Computed values

Formula, Symmetry, Theory, Remark, Result
La6Sb2BiAs3, "C2, No. 5", r2SCAN meta-GGA, -, mean separation ⟨d⟩ between arsenic and its 6 closest neighbors 3.151 Å; mean separation ⟨d⟩ between bismuth and its 6 closest neighbors 3.275 Å
Ba2CoAgN, "P4/mmm, No. 123", MACE-MPA-0 (machine-learned potential), -, V/N 24.9 A^3/atom
YIrAl2, Cmcm, DFT (PBEsol), without LO-TO splitting, ω_max(Γ) 352 cm-1
Cs2Te5, C2/m, r2SCAN meta-GGA, -, lattice constant a 12.30 Å; length of lattice vector b 9.591 Å; c-axis lattice parameter 5.851 Å; ρ 4.904 g/cm3; nearest-neighbor distance averaged over all atoms 3.142 Å; lattice parameter β (conventional cell) 117.5 degrees